{"compound": "Si2GeO6", "space_group": "C2, no. 5", "system": "+1% uniaxial strain along [010]", "method": "DFT-PBE", "computed E_g^dir [eV]": 4.861}
{"compound": "WTeO", "system": "2D slab", "method": "GLLB-SC", "computed E_g^dir [eV]": 0.898}
{"compound": "AlN (aluminum nitride)", "system": "at 2.5 GPa", "experiment": "AlN (wurtzite, P63mc) at ambient pressure: band gap 6.0 eV (300 K)", "method": "GW (G0W0 from PBE)", "computed E_g^dir [eV]": 5.894}
{"compound": "alpha-Ca2SiO4", "space_group": "P-3m1, no. 164", "method": "r²SCAN+rVV10", "computed E_g^dir [eV]": 4.860}